Crystal	Symmetry	Theory	Bulk modulus B0 [GPa]	observed
Y5N3F4	R-3m	r²SCAN+D4	122	-
2H-GaSb	-	r²SCAN+rVV10	56	GaSb (zincblende, F-43m): bulk modulus = 56.3 GPa
PbHfO3	R3c	r²SCAN+rVV10	118	PbHfO3 (orthorhombic perovskite, Pbam): bulk modulus = 142 GPa
defect chalcopyrite Ga₂MnS₄	-	r2SCAN	45	-
Co₂FeSi₆	I4/mmm, No. 139	r2SCAN	176	-
ScTe3	Cmcm	PBEsol	41	-
Al₄Hf₄C₇	P-3m1, No. 164	r2SCAN	211	-
ordered Cs₀.₇₅K₀.₂₅Se	Immm, No. 71	r²SCAN+rVV10	16	-